Computed values

HSE06 run on Ga3AlP4 [P-43m], Nb on Ga's site, an ordered alloy finished: emission linewidth at 300 K for electron capture by the +1 charge state = 0.22 eV